Simulation summary

Ti15MnC13 in R3m was studied in DFT (PBEsol), where its calculated density equals 4.93 g cm⁻³, its ΔE vs. competing phases equals 55 meV per atom and its density of states at the Fermi energy equals 0.43 per eV per atom.
Within r2SCAN+rVV10, thallium bismuth selenide (TlBiSe2) in Fd-3m is found to have a calculated density of 8.12 g cm⁻³, a ΔE vs. competing phases of 11 meV per atom and a cohesion energy of 3.07 eV/atom.
NiAlSb in P21/m was studied in r2SCAN+rVV10, where its calculated density equals 6.29 g cm⁻³, its ΔE vs. competing phases equals 29 meV per atom, its cohesion energy equals 4.23 eV/atom and its density of states at the Fermi energy equals 0.32 per eV per atom.
FeCoPt2 in I4/mmm was studied in r2SCAN meta-GGA, where its calculated density equals 15.35 g cm⁻³, its ΔE vs. competing phases equals -28 meV per atom, its cohesion energy equals 5.48 eV/atom and its density of states at the Fermi energy equals 0.43 per eV per atom.